{"compound": "MoSSe", "system": "ultrathin sheet", "method": "LDA", "remark": "doubtful", "E_vac − E_CBM [eV]": 4.73}